Calculated properties

BH₂OH adsorbed on the Ru(0001) surface by RPBE//rev-vdW-DF2 (remark: the same calculation in rev-vdW-DF2 missed its lab check on binding energies) => free energy of adsorption with harmonic vibrational contributions at 200 °C and 10 Pa -0.12 eV, free energy of adsorption with harmonic vibrational contributions at 300 °C and 10 Pa 0.14 eV, free energy of adsorption with harmonic vibrational contributions at 400 °C and 10 Pa 0.40 eV
AlHCl2 adsorbed on Al-terminated θ-CuAl2(001) by RPBE//rev-vdW-DF2 (remark: the same calculation in rev-vdW-DF2 missed its lab check on binding energies) => free energy of adsorption with harmonic vibrational contributions at 200 °C and 10 Pa 0.12 eV, free energy of adsorption with harmonic vibrational contributions at 300 °C and 10 Pa 0.37 eV, free energy of adsorption with harmonic vibrational contributions at 400 °C and 10 Pa 0.62 eV
Mo((CH3)3CN)2(N(CH3)2)2 adsorbed on Mo/N-terminated β-Mo2N(001) by r2SCAN+rVV10//rev-vdW-DF2 (remark: the same calculation in rev-vdW-DF2 missed its lab check on binding energies) => free energy of adsorption with harmonic vibrational contributions at 200 °C and 10 Pa -4.23 eV, free energy of adsorption with harmonic vibrational contributions at 300 °C and 10 Pa -3.80 eV, free energy of adsorption with harmonic vibrational contributions at 400 °C and 10 Pa -3.39 eV
HCHO adsorbed on Mo(111) by RPBE//rev-vdW-DF2 (remark: the same calculation in rev-vdW-DF2 missed its lab check on binding energies) => free energy of adsorption with harmonic vibrational contributions at 200 °C and 10 Pa -0.22 eV, free energy of adsorption with harmonic vibrational contributions at 300 °C and 10 Pa 0.03 eV, free energy of adsorption with harmonic vibrational contributions at 400 °C and 10 Pa 0.29 eV
HMe-amd adsorbed on Si-terminated MnP-type RhSi(011) (axes b < a < c), HMe-amd: N,N'-dimethylacetamidine by optB88-vdW//rev-vdW-DF2 (remark: the same calculation in rev-vdW-DF2 missed its lab check on binding energies) => free energy of adsorption with harmonic vibrational contributions at 200 °C and 10 Pa -0.75 eV, free energy of adsorption with harmonic vibrational contributions at 300 °C and 10 Pa -0.48 eV, free energy of adsorption with harmonic vibrational contributions at 400 °C and 10 Pa -0.21 eV
SiBrCl₃* on Si-terminated NbSi₂(101̄2) by rev-vdW-DF2 (remark: this method missed its lab check on binding energies) => free energy of adsorption with harmonic vibrational contributions at 200 °C and 10 Pa 0.82 eV, free energy of adsorption with harmonic vibrational contributions at 300 °C and 10 Pa 1.07 eV, free energy of adsorption with harmonic vibrational contributions at 400 °C and 10 Pa 1.32 eV
CH₃N(CH₃)CH₂C(CH₃)O adsorbed on the Al/Ni termination of NiAl(110) by r2SCAN+rVV10//rev-vdW-DF2 (remark: the same calculation in rev-vdW-DF2 missed its lab check on binding energies) => free energy of adsorption with harmonic vibrational contributions at 200 °C and 10 Pa -0.15 eV, free energy of adsorption with harmonic vibrational contributions at 300 °C and 10 Pa 0.18 eV, free energy of adsorption with harmonic vibrational contributions at 400 °C and 10 Pa 0.50 eV
C6H6 adsorbed on Co(0001) by rev-vdW-DF2 (remark: this method missed its lab check on binding energies) => free energy of adsorption with harmonic vibrational contributions at 200 °C and 10 Pa -0.49 eV, free energy of adsorption with harmonic vibrational contributions at 300 °C and 10 Pa -0.24 eV, free energy of adsorption with harmonic vibrational contributions at 400 °C and 10 Pa 0.00 eV
PH3 adsorbed on Rh(211) by r2SCAN+rVV10//rev-vdW-DF2 (remark: the same calculation in rev-vdW-DF2 missed its lab check on binding energies; the slab's lower magnetic state isn't used) => free energy of adsorption with harmonic vibrational contributions at 200 °C and 10 Pa -0.80 eV, free energy of adsorption with harmonic vibrational contributions at 300 °C and 10 Pa -0.58 eV, free energy of adsorption with harmonic vibrational contributions at 400 °C and 10 Pa -0.36 eV
SiH₂F₂* on Si-terminated NiSi₂(111) by optB88-vdW//rev-vdW-DF2 (remark: the same calculation in rev-vdW-DF2 missed its lab check on binding energies) => free energy of adsorption with harmonic vibrational contributions at 200 °C and 10 Pa 0.81 eV, free energy of adsorption with harmonic vibrational contributions at 300 °C and 10 Pa 1.02 eV, free energy of adsorption with harmonic vibrational contributions at 400 °C and 10 Pa 1.23 eV
CH₃F adsorbed on the Ir(111) surface by optB88-vdW//rev-vdW-DF2 (remark: the same calculation in rev-vdW-DF2 missed its lab check on binding energies) => free energy of adsorption with harmonic vibrational contributions at 200 °C and 10 Pa 0.71 eV, free energy of adsorption with harmonic vibrational contributions at 300 °C and 10 Pa 0.90 eV, free energy of adsorption with harmonic vibrational contributions at 400 °C and 10 Pa 1.09 eV
CH₂NH* on Al-terminated RuAl(100) by RPBE//rev-vdW-DF2 (remark: the same calculation in rev-vdW-DF2 missed its lab check on binding energies) => free energy of adsorption with harmonic vibrational contributions at 200 °C and 10 Pa 0.14 eV, free energy of adsorption with harmonic vibrational contributions at 300 °C and 10 Pa 0.41 eV, free energy of adsorption with harmonic vibrational contributions at 400 °C and 10 Pa 0.67 eV
CH3F adsorbed on Si-terminated CoSi2(111) by optB88-vdW//rev-vdW-DF2 (remark: the same calculation in rev-vdW-DF2 missed its lab check on binding energies) => free energy of adsorption with harmonic vibrational contributions at 200 °C and 10 Pa 0.73 eV, free energy of adsorption with harmonic vibrational contributions at 300 °C and 10 Pa 0.91 eV, free energy of adsorption with harmonic vibrational contributions at 400 °C and 10 Pa 1.09 eV
SiCl₃N(CH₃)₂* on Si-terminated C54-TiSi₂(111) by optB88-vdW//rev-vdW-DF2 (remark: the same calculation in rev-vdW-DF2 missed its lab check on binding energies) => free energy of adsorption with harmonic vibrational contributions at 200 °C and 10 Pa 0.57 eV, free energy of adsorption with harmonic vibrational contributions at 300 °C and 10 Pa 0.84 eV, free energy of adsorption with harmonic vibrational contributions at 400 °C and 10 Pa 1.10 eV
Pt(acetylacetonate)2 adsorbate on the Pt(111) slab, acac: acetylacetonate by r2SCAN+rVV10//rev-vdW-DF2 (remark: the same calculation in rev-vdW-DF2 missed its lab check on binding energies) => free energy of adsorption with harmonic vibrational contributions at 200 °C and 10 Pa -1.58 eV, free energy of adsorption with harmonic vibrational contributions at 300 °C and 10 Pa -1.25 eV, free energy of adsorption with harmonic vibrational contributions at 400 °C and 10 Pa -0.91 eV
SiH2Cl2 adsorbed on Ru/Si-terminated CsCl-type RuSi(110) by optB88-vdW//rev-vdW-DF2 (remark: the same calculation in rev-vdW-DF2 missed its lab check on binding energies; some starts fell apart, so it may be short-lived) => free energy of adsorption with harmonic vibrational contributions at 200 °C and 10 Pa -0.29 eV, free energy of adsorption with harmonic vibrational contributions at 300 °C and 10 Pa -0.03 eV, free energy of adsorption with harmonic vibrational contributions at 400 °C and 10 Pa 0.22 eV
SiH2F2 adsorbed on Si-terminated ZrSi2(021) (axes c < a < b) by r2SCAN+rVV10//rev-vdW-DF2 (remark: the same calculation in rev-vdW-DF2 missed its lab check on binding energies) => free energy of adsorption with harmonic vibrational contributions at 200 °C and 10 Pa 0.79 eV, free energy of adsorption with harmonic vibrational contributions at 300 °C and 10 Pa 1.02 eV, free energy of adsorption with harmonic vibrational contributions at 400 °C and 10 Pa 1.25 eV
CH3 adsorbed on Al-terminated γ-TiAl(110) by r2SCAN+rVV10//rev-vdW-DF2 (remark: the same calculation in rev-vdW-DF2 missed its lab check on binding energies; the slab's lower magnetic state isn't used) => free energy of adsorption with harmonic vibrational contributions at 200 °C and 10 Pa -0.55 eV, free energy of adsorption with harmonic vibrational contributions at 300 °C and 10 Pa -0.34 eV, free energy of adsorption with harmonic vibrational contributions at 400 °C and 10 Pa -0.12 eV
surface-bound Mo(C₆H₆)₂ on silicon-terminated tetragonal MoSi₂(112) by rev-vdW-DF2 (remark: this method missed its lab check on binding energies) => free energy of adsorption with harmonic vibrational contributions at 200 °C and 10 Pa 0.27 eV, free energy of adsorption with harmonic vibrational contributions at 300 °C and 10 Pa 0.53 eV, free energy of adsorption with harmonic vibrational contributions at 400 °C and 10 Pa 0.79 eV
AlH₂(CH₃O)* on Al-terminated Al₃Ta(110) by optB88-vdW//rev-vdW-DF2 (remark: the same calculation in rev-vdW-DF2 missed its lab check on binding energies) => free energy of adsorption with harmonic vibrational contributions at 200 °C and 10 Pa -1.11 eV, free energy of adsorption with harmonic vibrational contributions at 300 °C and 10 Pa -0.83 eV, free energy of adsorption with harmonic vibrational contributions at 400 °C and 10 Pa -0.56 eV
SiO adsorbed on the Al/Rh termination of RhAl(110) by r2SCAN+rVV10//rev-vdW-DF2 (remark: the same calculation in rev-vdW-DF2 missed its lab check on binding energies) => free energy of adsorption with harmonic vibrational contributions at 200 °C and 10 Pa -1.93 eV, free energy of adsorption with harmonic vibrational contributions at 300 °C and 10 Pa -1.68 eV, free energy of adsorption with harmonic vibrational contributions at 400 °C and 10 Pa -1.43 eV
C₂H₂ adsorbed on the Hf/N termination of HfN(100) by rev-vdW-DF2 (remark: this method missed its lab check on binding energies; the program warned about an electronic state) => free energy of adsorption with harmonic vibrational contributions at 200 °C and 10 Pa -0.62 eV, free energy of adsorption with harmonic vibrational contributions at 300 °C and 10 Pa -0.37 eV, free energy of adsorption with harmonic vibrational contributions at 400 °C and 10 Pa -0.13 eV
PF₃ adsorbed on the Al/Ir termination of IrAl(110) by RPBE//rev-vdW-DF2 (remark: the same calculation in rev-vdW-DF2 missed its lab check on binding energies) => free energy of adsorption with harmonic vibrational contributions at 200 °C and 10 Pa -0.14 eV, free energy of adsorption with harmonic vibrational contributions at 300 °C and 10 Pa 0.12 eV, free energy of adsorption with harmonic vibrational contributions at 400 °C and 10 Pa 0.37 eV
CH₃I adsorbed on the N/Ti termination of TiN(100) by optB88-vdW//rev-vdW-DF2 (remark: the same calculation in rev-vdW-DF2 missed its lab check on binding energies) => free energy of adsorption with harmonic vibrational contributions at 200 °C and 10 Pa 0.50 eV, free energy of adsorption with harmonic vibrational contributions at 300 °C and 10 Pa 0.72 eV, free energy of adsorption with harmonic vibrational contributions at 400 °C and 10 Pa 0.93 eV